DFT results

PBEsol predicts that rock-salt SrTe ((111) plane strained biaxially by -3.6%) has an energy relative to the unstrained cell of 17.80 meV/atom and a mean in-plane stress, positive in tension of -2.277 GPa. MACE-MPA-0 (machine-learned potential) gives W2MoSi6 (space group C222, No. 21) ((100) plane strained biaxially by +2.4%) an energy relative to the unstrained cell of 28.49 meV/atom and a mean in-plane stress, positive in tension of 13.26 GPa. PBEsol predicts that t-HfO2 ((001) plane strained biaxially by +3%) has an energy relative to the unstrained cell of 34.61 meV/atom and a mean in-plane stress, positive in tension of 16.73 GPa. LDA predicts that a sheet of GeSb2Se4 (in-plane εxx = εyy = -1%) has an energy relative to the unstrained cell of 1.462 meV/atom and a mean in-plane stress, positive in tension of -1.311 N/m. r2SCAN predicts that InGaO3 (space group Cm) (+2% uniaxial strain along [010]) (remark: doubtful: it includes the strain energy of another functional's geometry) has an energy relative to the unstrained cell of 4.004 meV/atom. PBEsol predicts that InGaPAs (space group P-4m2) (+1.5% biaxial strain in the (001) plane, other dimensions held) has an energy relative to the unstrained cell of 4.696 meV/atom and a mean in-plane stress, positive in tension of 2.115 GPa. PBE predicts that SnAl2 (space group Immm) (-0.8% biaxial strain in the (010) plane) (remark: doubtful) has an energy relative to the unstrained cell of 1.036 meV/atom. PBEsol predicts that NiCu3Al4 (space group Pmmm) (+3.6% uniaxial strain along [100]) (remark: doubtful) has an energy relative to the unstrained cell of 2.839 meV/atom. SevenNet-0 (machine-learned potential) gives La2YLuO6 (space group Pm) (-3.6% uniaxial strain along [010]) an energy relative to the unstrained cell of -0.907 meV/atom and a uniaxial stress, positive in tension of -1.423 GPa. LDA predicts that antiperovskite Ca3SnO (+2.25% strain along [001], no Poisson relaxation) has an energy relative to the unstrained cell of 3.983 meV/atom and a uniaxial stress, positive in tension of 2.583 GPa. PET-OMat-S (machine-learned potential) gives Os3NiSb3As5 (space group Pm, No. 6) ((001) plane strained biaxially by -3%) an energy relative to the unstrained cell of 30.05 meV/atom and a mean in-plane stress, positive in tension of -8.953 GPa. r2SCAN gives AgCu5Sn2 (space group Pmm2, No. 25) ((001) plane strained biaxially by +0.8%) (remark: doubtful: the k-mesh, or the interpolation on it, may be too coarse) an energy relative to the unstrained cell of 0.979 meV/atom. PBE predicts that ordered Ba0.5Sr0.5ZrO3 (space group P4/mmm, No. 123) ((001) plane strained biaxially by +0.75%) has an energy relative to the unstrained cell of 1.532 meV/atom and a mean in-plane stress, positive in tension of 2.441 GPa. PBE+D3(BJ) gives ordered In0.75Ga0.25Te0.5Se0.5 (space group P3m1, No. 156) ((0001) plane strained biaxially by +3%) an energy relative to the unstrained cell of 10.34 meV/atom and a mean in-plane stress, positive in tension of 1.779 GPa. PET-OMAD-S (machine-learned potential) gives ZrAs (space group Fm-3m, No. 225) ((001) plane strained biaxially by +1.5%) an energy relative to the unstrained cell of 8.391 meV/atom and a mean in-plane stress, positive in tension of 4.361 GPa. MEAM (force field) gives MnFe2Co (space group P2/m) (-1% biaxial strain in the (001) plane) an energy relative to the unstrained cell of 2.320 meV/atom and a mean in-plane stress, positive in tension of -3.228 GPa. PBEsol gives Fe4Co3Ni (space group Pmm2) (+1% biaxial strain in the (010) plane) (remark: doubtful) an energy relative to the unstrained cell of 2.735 meV/atom. PET-OMat-S (machine-learned potential) gives Cd4SSeTe2 (space group Pm) (-3% biaxial strain in the (001) plane) an energy relative to the unstrained cell of 11.03 meV/atom and a mean in-plane stress, positive in tension of -1.845 GPa. PET-OMat-S (machine-learned potential) predicts that alpha-quartz-type FePO4 (space group P3121, No. 152) ((11-20) plane strained biaxially by -1%) (remark: not the ground state) has an energy relative to the unstrained cell of 0.498 meV/atom and a mean in-plane stress, positive in tension of -0.550 GPa. RPBE predicts that Ba2Sn (space group Pnma, No. 62) (+4.5% strain applied along the [001] axis) has an energy relative to the unstrained cell of 8.056 meV/atom and a uniaxial stress, positive in tension of 1.252 GPa. r2SCAN predicts that ordered Sn0.125Si0.875 (space group Amm2, No. 38) (+2% (001) biaxial strain, out-of-plane dimension fixed) has an energy relative to the unstrained cell of 10.70 meV/atom and a mean in-plane stress, positive in tension of 3.759 GPa. PBE gives ordered PbZr0.5Ti0.5O3 (space group P4mm, No. 99) (-3% (001) biaxial strain, out-of-plane dimension fixed) an energy relative to the unstrained cell of 24.61 meV/atom and a mean in-plane stress, positive in tension of -9.839 GPa. SevenNet-0+D3(BJ) (machine-learned potential) gives YAlO3 (space group R-3c, No. 167) (+2.25% (0001) biaxial strain, out-of-plane dimension fixed) an energy relative to the unstrained cell of 15.88 meV/atom and a mean in-plane stress, positive in tension of 10.65 GPa. r2SCAN predicts that β-TaNO (-2.4% strain applied along the [001] axis) has an energy relative to the unstrained cell of 8.463 meV/atom and a uniaxial stress, positive in tension of -10.13 GPa.